Computed values

GGA-PBEsol run on CdHgTe2 [P3m1], -1% biaxial strain in the (0001) plane finished: unit-cell parameter a = 4.539 Å, unit cell dimension c = 7.576 Å, density = 6.979 g/cm3, mean nearest-neighbour distance = 2.798 Å, shortest Hg nearest-neighbour distance = 2.804 Å, first-shell Hg bond distance (max.) = 2.814 Å
MACE-MPA-0 (machine-learned potential) run on Zn4SnS6 [#9] finished: V/N = 23 Å³ per atom
GGA-PBEsol run on Na2Ni2CS [#99] finished: V/N = 17 Å³ per atom
PET-OMat-S (machine-learned potential) run on Sc2Ru3Co3C2 [#115] finished: E_f = -0.3 eV atom⁻¹
SCAN run on HfZr2Si3C6 [#157] finished: directional harmonic mean hole mass ⟨1/m_h*⟩⁻¹ = 0.429 mₑ
SCAN run on Hf2TiVN4 [#65], +2% biaxial strain in the (001) plane, other dimensions held (remark: doubtful) finished: magnetic moment = 0.2 μ_B/atom
r2SCAN+rVV10 run on ordered GeS0.125Se0.5Te0.375 [#6] finished: E_f = -0.1 eV atom⁻¹
r²SCAN run on InB2As3 [#36], at 16 GPa finished: unit-cell parameter a = 3.183 Å, lattice constant b = 21.33 Å, unit cell dimension c = 5.414 Å, density = 6.527 g/cm3, mean nearest-neighbour distance = 2.095 Å, mean distance between the indium site and the 4 closest atoms = 2.712 Å
MACE-MPA-0 (machine-learned potential) run on MgCuAl4O8 [#216], -1% uniaxial strain along [001] finished: V/N = 10 Å³ per atom
revPBE run on ordered RuCoZnSi0.5Ge0.5 [#115] (remark: doubtful) finished: average DOS within approximately ±0.2 eV of the Fermi level = 0.384 states/eV per atom
rev-vdW-DF2 run on WTiS3Se [#156], at 6 GPa finished: unit-cell parameter a = 3.246 Å, unit cell dimension c = 11.32 Å, density = 6.538 g/cm3, mean nearest-neighbour distance = 2.419 Å, shortest S nearest-neighbour distance = 2.380 Å, first-shell S bond distance (max.) = 2.409 Å
PBEsol+U run on Ti3AlN [Pm-3m], at 6 GPa finished: softest optical mode frequency at q = 0 (negative if unstable) = 175.3 cm^-1
GGA-PBEsol run on PtAu2CoSi4 [#6], on the lattice of PtPd2CoSi4 finished: mean nearest-neighbour distance = 2.338 Å, mean distance between the gold site and the 10 closest atoms = 2.663 Å
LAK run on CrFeB8 [#10] finished: average DOS within approximately ±0.2 eV of the Fermi level = 0.091 states/eV per atom
r²SCAN run on Sn2Si [#156] finished: density = 4.924 g/cm3, mean nearest-neighbour distance = 2.640 Å, unit-cell parameter a = 4.382 Å, unit cell dimension c = 10.77 Å, mean distance between the tin site and the 4 closest atoms = 2.710 Å
GGA-PBE run on Ca2SnO4 [Pbam] (remark: doubtful) finished: directional harmonic mean hole mass ⟨1/m_h*⟩⁻¹ = 2.017 mₑ
GGA-PBE run on Y2GeSiO7 [Pm] finished: E_f = -2.9 eV atom⁻¹
GGA-PBEsol run on NdAuPb [#164] finished: E_f = -0.5 eV atom⁻¹
Stillinger-Weber (force field) run on ordered W0.5Mo0.5Se2, two-dimensional (2D) nanosheet, +2% biaxial strain in its plane finished: elastic strain energy = 10.91 meV/atom, mean in-plane 2D stress (positive = tensile) = 2.670 N/m
PBE+U run on ordered Cs0.5Na3.5NiO3 [#12] finished: E_f = -1.4 eV atom⁻¹
GGA-PBE run on MnCu7Sb4 [Amm2] finished: unit-cell parameter a = 4.033 Å, lattice constant b = 8.049 Å, unit cell dimension c = 12.42 Å, density = 8.127 g/cm3, mean nearest-neighbour distance = 2.629 Å
GGA-PBE run on TiTaNb5N7 [#107], at 8 GPa finished: dilatation ΔV/V = -2.476 %
PET-OMAD-S (machine-learned potential) run on HfTaC2 [#160] finished: C44 = 54.62 GPa, ν_H = 0.356, isotropic aggregate V_P = 4.984 km s⁻¹, aggregate shear-wave velocity V_S = 2.355 km s⁻¹, Debye characteristic temperature from elastic data = 322.4 K
PBE+D3(BJ) run on ordered W0.5Mo0.5S1.75Se0.25 [#156], -0.5% biaxial strain in the (0001) plane finished: electron effective mass m* = 0.54 mₑ